At the optB88-vdW//rev-vdW-DF2 level, CH2C on Si-terminated tetragonal MoSi2(112) (remark: the same calculation in rev-vdW-DF2 missed its lab check; the surface itself rearranges) shows a formation energy (against CH4(g) and H2(g)) of 2.02 eV.

According to r²SCAN+rVV10//rev-vdW-DF2, adsorbed SiClCH3 on Ni(111) (remark: the same calculation in rev-vdW-DF2 missed its lab check) has a formation energy (against CH4(g), SiH4(g), HCl(g) and H2(g)) of -2.16 eV.

At the optB88-vdW//rev-vdW-DF2 level, BO adsorbed on Al-terminated θ-CuAl2(001) (remark: the same calculation in rev-vdW-DF2 missed its lab check) shows a formation energy (against BH3(g), H2O(g) and H2(g)) of -1.88 eV.

According to r²SCAN+rVV10//rev-vdW-DF2, adsorbed CCHCHCO on Ru(0001) (remark: the same calculation in rev-vdW-DF2 missed its lab check) has a formation energy (against CH4(g), H2O(g) and H2(g)) of 4.04 eV.

At the DFT-r2SCAN level, one added water molecule (whole or as two hydroxyls) in amorphous Ga-Zn oxide (Ga:Zn = 1:5) (at a site beside a void where it rests at charge 0 as two hydroxyls, with O bonded to Zn at 1.95 Å, Zn at 1.96 Å, and O bonded to Zn at 2.02 Å, Ga at 2.05 Å, Zn at 2.06 Å, Fermi level at the conduction band minimum, against water vapour) (remark: a learned potential made the glass; not checked against measurements, and a related check on crystals missed; without dispersion; one site in one model) shows a formation energy (charge 0) of -1.57 eV.

At the optB88-vdW//rev-vdW-DF2 level, the SiH2SiH2/TiSi(210) adsorption system (Si-terminated surface, crystal axes chosen so that b < c < a) (remark: the same calculation in rev-vdW-DF2 missed its lab check) shows a formation energy (against SiH4(g) and H2(g)) of -1.43 eV.

According to DD-PBE0, F occupying the oxygen site in amorphous 4:1:1 In-Ga-Zn oxide (O site originally coordinated by Ga (1.98 Å) and three In (2.11, 2.23, 2.43 Å), EF at the CBM, referenced to ½F2 and ½O2) (remark: a learned potential made the glass; not checked against measurements; one site in one model; includes a lasting rearrangement of the glass) has a formation energy (charge -1) of 0.17 eV.

According to rev-vdW-DF2, TiCp2 adsorbed on Si-terminated C54-TiSi2(111) (remark: this method missed its lab check) has a formation energy (against Ti(s), CH4(g) and H2(g)) of 9.20 eV.

According to RPBE//rev-vdW-DF2, MoO((CH3)3CN)/Mo(321) (remark: the same calculation in rev-vdW-DF2 missed its lab check) has a formation energy (against Mo(s), CH4(g), NH3(g), H2O(g) and H2(g)) of 1.63 eV.

According to DFT-HSE06, interstitial H near the interface of monoclinic HfO2(001) on amorphous SiO2 (5.6 Å into the monoclinic HfO2 from interface 2, bonded to 1 O at charge +1, bonded to 3 Hf at charge -1, Fermi level at the VBM of monoclinic HfO2, against H2 molecules) (remark: one site in one model; not checked against measurements) has a formation energy (charge +1) of -2.68 eV.

According to HISS, an interstitial N2 molecule in amorphous InGaZnO4 of low density (5.24 g/cm³) (mean over sites beside voids, Fermi level at the conduction band minimum, against N2 gas) (remark: a learned potential made the glass; not checked against measurements; without dispersion) has a formation energy (charge 0) of 0.07 eV.

According to DFT-HSE06, N occupying the oxygen site in amorphous 3:1:2 In-Ga-Zn oxide (at an O site with original In–O bond lengths of 2.03, 2.05 and 2.08 Å, EF at the CBM, referenced to ½N2 and ½O2) (remark: a learned potential made the glass; not checked against measurements, and a related check on crystals missed; one site in one model) has a formation energy (charge +1) of 6.33 eV and a formation energy (charge -1) of 4.54 eV.

At the HISS level, F occupying the oxygen site in amorphous 1:3:2 In-Ga-Zn oxide (EF = E_CBM, chemical potentials from ½F2 and ½O2, O site with Ga–O bonds of 1.84 and 2.01 Å and Zn–O bonds of 1.98 and 2.16 Å before substitution) (remark: a learned potential made the glass; not checked against measurements; one site in one model) shows a formation energy (charge +1) of 0.20 eV and a formation energy (charge -1) of 0.74 eV.

At the optB88-vdW//rev-vdW-DF2 level, adsorbed W(CH3NCH2) on W(110) (remark: the same calculation in rev-vdW-DF2 missed its lab check) shows a formation energy (against W(s), CH4(g), NH3(g) and H2(g)) of 1.88 eV.

At the rev-vdW-DF2 level, AlI2 on Al-terminated Al3Ti(110) (remark: this method missed its lab check) shows a formation energy (against Al(s), HI(g) and H2(g)) of -3.59 eV.

At the HISS level, the Cl-for-O substitution in amorphous In-Ga oxide with 1 In to every 2 Ga (O site originally coordinated by Ga (1.82 Å) and two In (2.10, 2.21 Å), EF at the CBM, referenced to ½Cl2 and ½O2) (remark: a learned potential made the glass; not checked against measurements; one site in one model; includes a lasting rearrangement of the glass) shows a formation energy (charge -1) of 2.43 eV.

At the HISS level, oxygen vacancy near the a-HfO2/a-InGaZnO4 interface (6.4 Å from interface 1 in a-InGaZnO4, coordinated by 1 Ga, 2 In and 1 Zn, EF at the a-InGaZnO4 VBM, chemical potential referenced to O2 molecules) (remark: one site in one model; the defect moves or rebonds away from this site; not converged with the cell's size; a lower structure may be missing; not checked against measurements) shows a formation energy (charge +2) of -3.26 eV.

At the RPBE//rev-vdW-DF2 level, adsorbed Co(PF3) on Co(0001) (remark: the same calculation in rev-vdW-DF2 missed its lab check; a bond is so stretched that an adsorbate may be little more than its pieces; a ligand is bound by another atom than usual; some starts fell apart, so it may be short-lived) shows a formation energy (against Co(s), HF(g), PH3(g) and H2(g)) of -0.73 eV.

At the r²SCAN+rVV10//rev-vdW-DF2 level, CN adsorbed on Ir(111) precovered with 3.9 C per nm² (1.03 nm² cell) (remark: the same calculation in rev-vdW-DF2 missed its lab check on clean surfaces; the search may have missed a lower arrangement of the layer) shows a formation energy (against CH4(g), NH3(g) and H2(g)) of 2.95 eV and a change in adsorption energy from the clean surface (positive if weaker) of 0.42 eV.

According to r²SCAN+rVV10//rev-vdW-DF2, adsorbed NCCN on Rh(111) (remark: the same calculation in rev-vdW-DF2 missed its lab check; the slab's lower magnetic state isn't used) has a formation energy (against NH3(g), CH4(g) and H2(g)) of 5.58 eV.

According to DFT-HSE06, O_i in a-Ga-Zn-O (Ga:Zn = 1:2) (at a site where it rests at charge 0 as a peroxide ion, with O bonded to Zn at 1.97 Å, Zn at 2.04 Å, Zn at 2.20 Å, and O bonded to Zn at 2.01 Å, Ga at 2.20 Å, Zn at 2.50 Å, Fermi level at the conduction band minimum, against ½O2) (remark: a learned potential made the glass; not checked against measurements, and a related check on crystals missed; a single hole may be bound too weakly; one site in one model) has a formation energy (charge -1) of -0.20 eV.

At the HISS level, an O2_i molecule in a-In-Ga-Zn-O at an In:Ga:Zn atomic ratio of 1:2:1 (site beside a cavity, triplet O2 when q = 0, no metal–O bond at either end, n-type limit with EF at the CBM, vs. O2 gas) (remark: a learned potential made the glass; not checked against measurements, and a related check on crystals missed; without dispersion; one site in one model) shows a formation energy (charge 0) of 0.57 eV, a formation energy (charge -1) of -0.59 eV and a formation energy (charge -2) of -1.27 eV.

At the DFT-HSE06 level, interstitial hydrogen near the interface between Si4O5N2 and Si(001) (5.5 Å into the Si from interface 1, bonded to 2 Si at charge +1, bonded to 1 Si at charge -1, Fermi level at the VBM of Si, against H2 molecules) (remark: one site in one model; not checked against measurements) shows a formation energy (charge +1) of 0.71 eV and a formation energy (charge 0) of 1.61 eV.

At the DFT-HSE06 level, interstitial H near the interface of SiO2 on Si0.75Ge0.25(001) strained to Si (5.6 Å into the amorphous SiO2 from interface 1, bonded to 1 O at charge +1, bonded to 1 Si at charge -1, Fermi level at the VBM of Si0.75Ge0.25, against H2 molecules) (remark: one site in one model; its depth differs with its charge; not checked against measurements) shows a formation energy (charge -1) of 2.53 eV.

According to DFT-r2SCAN, Cl occupying the oxygen site in amorphous 5:1:6 In-Ga-Zn oxide (O site originally coordinated by Ga (1.84 Å) and two In (2.06, 2.16 Å), EF at the CBM, referenced to ½Cl2 and ½O2) (remark: a learned potential made the glass; not checked against measurements; one site in one model; the ion has left its site, so it's more like an interstitial near a neutral vacancy) has a formation energy (charge -1) of 3.10 eV.

According to HISS, oxygen vacancy (V_O) in amorphous indium gallium zinc oxide with In:Ga:Zn = 4:2:3 (average over sites, Fermi energy at the conduction band bottom, with respect to ½O2) (remark: a learned potential made the glass; not checked against measurements; some of its traps are shallow in r2SCAN, and may ionise in a larger cell) has a formation energy (charge 0) of 3.92 eV.

According to HSE06 (relaxed in HSE06), the F-for-O substitution in amorphous In-Ga oxide with 1 In to every 5 Ga (at an O site with original Ga–O bond lengths of 1.87, 1.91 and 1.92 Å, EF at the CBM, referenced to ½F2 and ½O2) (remark: a learned potential made the glass; not checked against measurements; one site in one model; includes a lasting rearrangement of the glass) has a formation energy (charge +1) of -0.49 eV and a formation energy (charge -1) of 0.97 eV.

At the RPBE//rev-vdW-DF2 level, CH2CHC adsorbed on Si-terminated ZrSi2(021) (axes c < a < b) (remark: the same calculation in rev-vdW-DF2 missed its lab check) shows a formation energy (against CH4(g) and H2(g)) of 3.90 eV.

At the rev-vdW-DF2 level, IrF adsorbed on the Al/Ir-terminated IrAl(110) surface (remark: this method missed its lab check) shows a formation energy (against Ir(s), HF(g) and H2(g)) of 0.88 eV.

According to optB88-vdW//rev-vdW-DF2, adsorbed CH3C(CH2)NC(CH3)NC(CH2)CH2 on Cu(111) (remark: the same calculation in rev-vdW-DF2 missed its lab check) has a formation energy (against CH4(g), NH3(g) and H2(g)) of 8.42 eV.

At the HISS level, the N-for-O substitution in amorphous In-Zn oxide with 2 In to every 1 Zn (at an O site with original In–O bond lengths of 2.09, 2.09 and 2.12 Å, EF at the CBM, referenced to ½N2 and ½O2) (remark: a learned potential made the glass; not checked against measurements, and a related check on crystals missed; one site in one model) shows a formation energy (charge +1) of 4.86 eV.

According to rev-vdW-DF2, CH3CCH2 adsorbed on Si-terminated NiSi2(111) (remark: this method missed its lab check) has a formation energy (against CH4(g) and H2(g)) of 2.38 eV.